According to r²SCAN, Fe3RhAs4 in Pm has a rhodium electric field gradient (V_zz) of 1.15 ×10²¹ V/m² and an EFG asymmetry (Rh) of 0.79.
According to r2SCAN+rVV10, Pb3I4Br2 in R-3m has a bromine electric field gradient (V_zz) of -3.93 ×10²¹ V/m², an EFG asymmetry (Br) of 0.00, a Br quadrupolar coupling constant C_Q (absolute value) of 29.3 MHz and a highest nuclear quadrupole resonance frequency of bromine of 14.7 MHz.
According to r²SCAN, orthorhombic Ga5Mg6Ge in Cmmm has a germanium electric field gradient (V_zz) of -6.58 ×10²¹ V/m², an EFG asymmetry (Ge) of 0.30, a Ge quadrupolar coupling constant C_Q (absolute value) of 31.2 MHz and a highest nuclear quadrupole resonance frequency of germanium of 5.16 MHz.
According to r2SCAN+rVV10, orthorhombic La4GeS2 in Cmcm has a germanium electric field gradient (V_zz) of -7.31 ×10²¹ V/m², an EFG asymmetry (Ge) of 0.55, a Ge quadrupolar coupling constant C_Q (absolute value) of 34.6 MHz and a highest nuclear quadrupole resonance frequency of germanium of 5.63 MHz.